First-principles data

crystal  space group  system  method  remark  result
GaAl  R-3m  Sn substituting for Ga, 12.5% Sn  PBE  doubtful: the k-mesh, or the interpolation on it, may be too coarse  electronic DOS in a window of about ±0.4 eV centered on the Fermi energy 0.408 states/eV per atom
AgCu2  No. 164  Ag-site In, 1 in every 9 substituted  SCAN  doubtful  electronic DOS in a window of about ±0.4 eV centered on the Fermi energy 0.308 states/eV per atom
Nb6AlGa  No. 200  Ga-site Pb, 1 in every 4 substituted  PBEsol  -  electronic DOS in a window of about ±0.4 eV centered on the Fermi energy 1.209 states/eV per atom
MgSnSb2  No. 160  Sn-site Bi, 1 in every 7 substituted  PBEsol  doubtful  electronic DOS in a window of about ±0.4 eV centered on the Fermi energy 0.246 states/eV per atom
ThRu2  No. 141  neutral antisite Ru on the Th sublattice, (001)-oriented, in-plane biaxial strain of +1%, supercell size 24 atoms  PBEsol  -  electronic DOS in a window of about ±0.4 eV centered on the Fermi energy 1.213 states/eV per atom
TiTa2Co9  No. 156  -  PBEsol  -  electronic DOS in a window of about ±0.4 eV centered on the Fermi energy 1.367 states/eV per atom; spin polarization P close to the Fermi level -27.27 %; highest spin magnetic moment among all atomic sites 1.383 μ_B
Co2Ta5NbS12  P321  -  RPBE  -  electronic DOS in a window of about ±0.4 eV centered on the Fermi energy 0.461 states/eV per atom
MgAl4  No. 2  Mg-site Zn, 1 in every 7 substituted  PBE+D3(BJ)  -  electronic DOS in a window of about ±0.4 eV centered on the Fermi energy 0.377 states/eV per atom
TaTi2Si3C6  No. 156  Ti-site Sc (site 2 of 2), 1 in every 6 substituted  PBE  doubtful: the average over energy may be far from the value at the Fermi level itself, and can even change the other way  electronic DOS in a window of about ±0.4 eV centered on the Fermi energy 0.175 states/eV per atom
ScCo3B2  No. 191  B-site C, 8.33% C-doped  AM05  -  electronic DOS in a window of about ±0.4 eV centered on the Fermi energy 0.558 states/eV per atom
Pt4GeSi  No. 12  neutral antisite Ge on the Si sublattice, supercell of 24 atoms  r2SCAN  -  electronic DOS in a window of about ±0.4 eV centered on the Fermi energy 0.245 states/eV per atom
orthorhombic platinum silicide  -  neutral Si monovacancy, supercell of 32 atoms  r2SCAN  -  electronic DOS in a window of about ±0.4 eV centered on the Fermi energy 0.218 states/eV per atom
molybdenum mononitride (MoN)  No. 194  neutral N monovacancy, supercell of 32 atoms  LDA  -  electronic DOS in a window of about ±0.4 eV centered on the Fermi energy 0.447 states/eV per atom
MgNSe3  R-3  -  PBE+D3(BJ)  -  electronic DOS in a window of about ±0.4 eV centered on the Fermi energy 0.183 states/eV per atom
Nb2CN  R-3m  Ti substituting for Nb, 7.14% Ti  r2SCAN+SOC  -  electronic DOS in a window of about ±0.4 eV centered on the Fermi energy 0.309 states/eV per atom
Cs2Os4O11N  No. 1  small pair separation  r2SCAN  -  electronic DOS in a window of about ±0.4 eV centered on the Fermi energy 0.497 states/eV per atom; pair interaction energy (negative = attractive) 0.265 eV
W4Ni  No. 69  -  PBE  -  electronic DOS in a window of about ±0.4 eV centered on the Fermi energy 0.576 states/eV per atom
SrInAl2As  No. 156  As-site Pb, 1 in every 6 substituted  PBEsol  -  electronic DOS in a window of about ±0.4 eV centered on the Fermi energy 0.347 states/eV per atom
HfCoNiSi2  No. 12  Co-site Au, 1 in every 6 substituted  r2SCAN  -  electronic DOS in a window of about ±0.4 eV centered on the Fermi energy 0.416 states/eV per atom; spin polarization P close to the Fermi level -4.36 %; highest spin magnetic moment among all atomic sites 0.965 μ_B
HfSn2Te6  -  2D form  LDA  -  electronic DOS in a window of about ±0.4 eV centered on the Fermi energy 0.405 states/eV per atom
Hf3Ge4Si2  No. 21  -  SCAN  -  electronic DOS in a window of about ±0.4 eV centered on the Fermi energy 0.343 states/eV per atom
hexagonal Laves phase CaMg2  -  neutral antisite Mg on the Ca sublattice, supercell of 36 atoms  SCAN  -  electronic DOS in a window of about ±0.4 eV centered on the Fermi energy 0.607 states/eV per atom
Mg5In  P-62m  Sn substituting for In, 1 in 6  r2SCAN  doubtful  electronic DOS in a window of about ±0.4 eV centered on the Fermi energy 0.375 states/eV per atom
La2SnS5  Pbam  Ga substituting for Sn, 1 in 4  PBE  doubtful  electronic DOS in a window of about ±0.4 eV centered on the Fermi energy 0.153 states/eV per atom
Y5Ir3  P4/ncc  La substituting for Y (10-fold site), 1 in 20  LAK  -  electronic DOS in a window of about ±0.4 eV centered on the Fermi energy 0.620 states/eV per atom
Sn2SiGe3  No. 156  Sn-site Al (site 2 of 2), 1 in every 8 substituted  optB88-vdW  -  electronic DOS in a window of about ±0.4 eV centered on the Fermi energy 0.139 states/eV per atom
La5Bi3  No. 193  -  PBEsol  -  electronic DOS in a window of about ±0.4 eV centered on the Fermi energy 0.933 states/eV per atom
Mn5Si3-type pentavanadium trisilicide  -  -  PBE  -  electronic DOS in a window of about ±0.4 eV centered on the Fermi energy 0.951 states/eV per atom; spin polarization P close to the Fermi level 1.13 %; highest spin magnetic moment among all atomic sites 0.250 μ_B
HfNbS4  No. 164  neutral interstitial Li atom, supercell of 24 atoms  r2SCAN+D3(BJ)  -  electronic DOS in a window of about ±0.4 eV centered on the Fermi energy 0.374 states/eV per atom
PtCuAl4  No. 97  -  PBE  -  electronic DOS in a window of about ±0.4 eV centered on the Fermi energy 0.379 states/eV per atom
K2Cu2Cl3Br3  No. 8  -  PBEsol  -  electronic DOS in a window of about ±0.4 eV centered on the Fermi energy 0.575 states/eV per atom
TiVO4  No. 65  -  WC  -  electronic DOS in a window of about ±0.4 eV centered on the Fermi energy 0.421 states/eV per atom; spin polarization P close to the Fermi level 91.67 %; highest spin magnetic moment among all atomic sites 0.903 μ_B